A Clᵢ center in rock-salt lead monoselenide was studied in DD-RSH-CAM, where its distance from the Cl atom to its nearest neighbour, Pb (charge -1) equals 2.81 Å.